Calculated properties

Na$_{2}$PH in #107 was studied in PET-OMAD-S (machine-learned potential), where its VRH shear modulus G equals 12.27 GPa, its Young's modulus (Voigt–Reuss–Hill average) equals 31.23 GPa, its C$_{11}$ equals 49.75 GPa, its C$_{12}$ equals 9.89 GPa, its C$_{13}$ equals 10.48 GPa and its C$_{33}$ equals 44.83 GPa.

Within B1WC, Cd2ZnSeTe2 in I-4m2 (+1.2% shear strain between [001] and [100]) (remark: doubtful: the k-mesh, or the interpolation on it, may be too coarse) is found to have a calculated lowest direct band-gap energy E$_{dir}$ of 1.386 eV.

Al3PAsSb in P3m1 was studied in hybrid DFT (HSE06) (remark: doubtful: it includes the strain energy of another functional's geometry), where its enthalpy of formation equals -0.49 eV atom⁻¹.

Within ωB97X, CaMg2Se3 in Immm is found to have a calculated bandgap energy of 7.61 eV.

Eu$_{2}$Ag$_{2}$Al in #71 was studied in HISS, where its calculated bandgap energy equals 0.00 eV.

Within SCAN, VFe$_{3}$ in #221 (ε_[111] = +1%, uniaxial) (remark: doubtful) is found to have a N(E) within ~0.2 eV of E$_{F}$ of 0.798 states/eV per atom, a mean Fermi speed of 2.548 10⁵ m/s, a spin polarisation in the vicinity of the Fermi level of -92.36 %, a largest atomic spin magnetic moment of 2.317 Bohr magnetons, an E$_{strain}$ of -2.746 meV per atom and a uniaxial stress σ (positive in tension) of -4.068 GPa.

RbLiF2 in Cmcm was studied in DFT (r2SCAN), where its mass density equals 3.568 g/cm^3, its mean nearest-neighbour distance equals 2.110 Å, its lattice parameter a equals 3.412 Å, its lattice parameter b equals 12.13 Å, its cell length c equals 5.868 Å and its average distance from the F site to its 2 nearest neighbors equals 1.899 Å.

ZrNbAl$_{6}$ in #65 was studied in DFT (PBEsol), where its wavenumber of the lowest-lying optical phonon at the Brillouin zone centre (negative if imaginary) equals 140.7 cm⁻¹, its electron-phonon coupling constant λ equals 0.147 and its 300 K electron mean free path equals 16.98 nm.

Within r2SCAN+SOC, AlRhF$_{6}$ in #148 is found to have an atomic volume of 11.1 Å³ per atom.

Mg$_{2}$Sc$_{2}$MoWO$_{8}$ in #12 (ε_[010] = +1.5%, uniaxial) was studied in hybrid DFT (HSE06) (remark: not the ground state), where its lattice parameter a equals 10.53 Å, its lattice parameter b equals 6.408 Å, its cell length c equals 5.824 Å, its mass density equals 5.526 g/cm^3, its mean nearest-neighbour distance equals 2.016 Å and its minimum distance from O to its nearest neighbors equals 1.960 Å.

YRhZn in #63 was studied in DFT-LDA (remark: doubtful: it includes the strain energy of another functional's geometry), where its enthalpy of formation equals -0.67 eV atom⁻¹.

Within DFT-LDA, Tl$_{3}$BiSe$_{4}$ in #139 is found to have a N(E) within ~0.2 eV of E$_{F}$ of 0.455 states/eV per atom, a VRH shear modulus G of 16.86 GPa, a Young's modulus (Voigt–Reuss–Hill average) of 45.82 GPa, a C$_{11}$ of 100.7 GPa, a C$_{12}$ of 40.06 GPa and a C$_{13}$ of 33.41 GPa.

Mg$_{2}$C$_{3}$ in #58 (-1.2% (001) biaxial strain) was studied in DFT (r2SCAN), where its atomic volume equals 12.4 Å³ per atom.

Na2Pd3O4 in Immm (-1% uniaxial strain along [001]) was studied in r2SCAN+D3(BJ), where its E$_{strain}$ equals 0.468 meV per atom and its uniaxial stress σ (positive in tension) equals -1.262 GPa.

ScZrTi$_{2}$P$_{2}$ in #107 was studied in DFT (r2SCAN), where its atomic volume equals 16.5 Å³ per atom.

Within HISS+SOC, Cu2HgSiSe2Te2 in C2 is found to have an electron effective mass m* of 0.12 m₀.

Within PET-OMat-S+D3(BJ) (machine-learned potential), Cu$_{2}$MgGeTe$_{4}$ in #121 is found to have a wavenumber of the lowest-lying optical phonon at the Brillouin zone centre (negative if imaginary) of 37.97 cm⁻¹, a directionally averaged lattice thermal conductivity κ$_{L}$ at room temperature of 3.681 W/(m·K), a lattice thermal conductivity perpendicular to the c axis at room temperature of 4.092 W/(m·K), a κ$_{L}$,c(300 K) of 2.858 W/(m·K) and an isotropic average of the lattice thermal conductivity tensor at room temperature in the absence of isotopic disorder of 3.735 W/(m·K).

TlHfS$_{2}$Cl in #11 was studied in DFT (PBEsol), where its K$_{0}$ equals 29 GPa.

Within DFT (r2SCAN), Mo$_{3}$AsP$_{2}$ in #190 is found to have an atomic volume of 15.0 Å³ per atom.

SrTiF6 in Fm-3m was studied in PET-MAD-S 1.6 (machine-learned potential), where its enthalpy of formation equals -3.94 eV atom⁻¹.

MgScRhSn in F-43m was studied in AM05, where its N(E) within ~0.2 eV of E$_{F}$ equals 0.534 states/eV per atom.

Within DFT (PBEsol), Sn$_{2}$S$_{3}$Se in #46 (-1% (001) biaxial strain) is found to have a calculated bandgap energy of 0.60 eV.

MoNiSi in #74 was studied in DFT (PBEsol), where its room-temperature resistivity equals 43.0 μΩ-cm.

Zn$_{5}$Se$_{3}$Te$_{2}$ in #12 was studied in DFT (r2SCAN), where its N(E) within ~0.2 eV of E$_{F}$ equals 0.158 states/eV per atom.